We ran transition-state theory on r2SCAN+rVV10 with RPBE's prefactor on one Al atom adsorbed on the Co(0001) slab with an applied equibiaxial tensile strain of 1.5% (remark: not checked against measurements; only a scale, as the barrier is under 3 kT) and found that its k_hop per path along the easiest direction (T = 400 °C) is 1.5e+11 s⁻¹.
When a F atom occupying an O lattice site neighboring a F atom occupying an O lattice site in alpha-quartz GeO2 (charge +1, spin 1/2, about C1 symmetry, nucleus: O with 2 Ge at 1.75 Å, 1.75 Å from the atom with the most spin) is calculated with r2SCAN on HSE06 geometries (remark: this charge is never the stable one; in a test radical the isotropic part was over 25% off the all-electron value), the ¹⁷O isotropic hyperfine coupling constant is -76.5 MHz and the axial component of the ¹⁷O hyperfine tensor, (A∥ − A_iso)/2 is -13.7 MHz.
We ran HISS on an O vacancy with added N near the interface of La-doped HfO2/SiO2 on Si(001) (0.2 Å on the HfO2 side of interface 2, the first interface of SiO2 with HfO2) (remark: one site in one model; not checked against measurements) and found that its binding energy Eb referenced to an isolated N atom, positive for a bound state, with the defect charge unchanged at +1 is 2.40 eV and its binding energy Eb referenced to an isolated N atom, positive for a bound state, with the defect charge unchanged at 0 is 5.17 eV.
When the aqueous cleavage of the W-O bond of WO2(OH)-OWO2OH (a cluster model of WO3) by NH3 (3 further explicit waters, etchant at 1 mol/L, a path on which the metal first binds the new group) is calculated with ωB97M-V/SMD//B3LYP-D4 (remark: this method missed its lab check; includes the metal's uptake of water; the metal may hold too few waters; forms with a further bridge, which can be much lower, were left out), the Gibbs free energy of the reactant complex relative to the separated reactants at 25 °C is -69.5 kJ mol⁻¹, the ΔG of TS1 for W-N bond formation at 25 °C with respect to the separate reactants is -15.9 kJ mol⁻¹, the ΔG(INT) relative to isolated reactants (bond unbroken, new metal-bound group other than H₂O, T = 25 °C) is -57.5 kJ mol⁻¹, the relative free energy of TS2 at 25 °C (W-O cleavage, separated reactants taken as zero) is -21.1 kJ mol⁻¹ and the Gibbs free energy change from the separated reactants to the product complex at 25 °C is -33.9 kJ mol⁻¹.